First-principles data

the surface reaction CH₃CH(CH₃)N_ads → CH₃C(CH₃)N_ads + H_ads on NiSi(111), Ni/Si termination was studied in harmonic transition-state theory on optB88-vdW//rev-vdW-DF2 (remark: the same calculation in rev-vdW-DF2 missed its lab check on barriers), where its log10 of the forward rate constant in s⁻¹ (200 °C) equals 8.3, its log10 of the forward rate constant in s⁻¹ (300 °C) equals 9.0, its log10 of the forward rate constant in s⁻¹ (400 °C) equals 9.6 and its log10 of the backward rate constant in s⁻¹ (300 °C, per site at unit coverages) equals 8.1.
the surface reaction CH₂CCHCCH_ads → CHCCHCCH_ads + H_ads on IrAl(110), Al/Ir termination was studied in harmonic transition-state theory on RPBE//rev-vdW-DF2, where its log10 of the forward rate constant in s⁻¹ (200 °C) equals 8.4, its log10 of the forward rate constant in s⁻¹ (300 °C) equals 9.2, its log10 of the forward rate constant in s⁻¹ (400 °C) equals 9.8, its log10 of the backward rate constant in s⁻¹ (300 °C, per site at unit coverages) equals 7.0 and its log10 of the reaction probability per collision from the gas (300 °C) equals 0.0.
Within harmonic transition-state theory on RPBE//rev-vdW-DF2, Mo(110): cyclo[CCHCHCH(O)CHCH]* → cyclo[CCCHCH(O)CHCH]* + H* is found to have a log10 of the forward rate constant in s⁻¹ (200 °C) of 9.6, a log10 of the forward rate constant in s⁻¹ (300 °C) of 10.2, a log10 of the forward rate constant in s⁻¹ (400 °C) of 10.7 and a log10 of the backward rate constant in s⁻¹ (300 °C, per site at unit coverages) of 4.5.
the surface reaction CH₃C(O)₂CHC(CH)O_ads → CH₃C(O)₂CHC(C)O_ads + H_ads on single-crystal Ru(101̄1) was studied in harmonic transition-state theory on r2SCAN+rVV10//rev-vdW-DF2 (remark: the same calculation in rev-vdW-DF2 missed its lab check on barriers), where its log10 of the forward rate constant in s⁻¹ (200 °C) equals 9.9, its log10 of the forward rate constant in s⁻¹ (300 °C) equals 10.5, its log10 of the forward rate constant in s⁻¹ (400 °C) equals 11.0 and its log10 of the backward rate constant in s⁻¹ (300 °C, per site at unit coverages) equals 3.8.